Formula & Symmetry & Functional & V$_{zz}$(Ga) [10²¹ V/m²] & Gallium quadrupole asymmetry parameter & ⁶⁹Ga nuclear quadrupole resonance frequency [MHz] & ⁶⁹Ga quadrupole coupling constant [MHz] \\
\hline
Ba$_{4}$ZnGaN$_{4}$ & #2 & DFT-r2SCAN & -19.87 & 0.69 & 44.23 & 82.14 \\
Ba$_{16}$CuZn$_{3}$Ga$_{4}$N$_{16}$ & #47 & DFT-r2SCAN & -21.10 & 0.57 & 45.93 & 87.23 \\